cubic SrCl₂(111) on top of hexagonal BaAgSb(0001) / r²SCAN+rVV10 with HSE06 band edges / valence band offset Ev(film) − Ev(substrate): -5.58 eV / conduction band offset Ec(film) − Ec(substrate): 0.708 eV
CaSi–Si(110) interface / r²SCAN with HSE06 band edges / Schottky barrier to the conduction band: 0.532 eV / Schottky barrier to the valence band: 0.587 eV
R-3m B6P(10-11) on Pna21 BiInO3(010) / r²SCAN+rVV10 with HSE06 band edges / valence band offset Ev(film) − Ev(substrate): 1.47 eV / conduction band offset Ec(film) − Ec(substrate): 0.832 eV
R-3m Ti5Al2C3(0001) on Fm-3m MgO(100) / r²SCAN+rVV10 (remark: this method failed a lab check: work of separation) / separation work: 0.876 J/m^2